## bismuth copper selenium oxide in #129
revTPSS results
volume: 17.0 Å³ per atom

## Sc3CrO6 in R-3
r2SCAN+rVV10 results
remark: the highest of several in any direction; with HSE06's ε∞
LO phonon at Γ: 763 cm⁻¹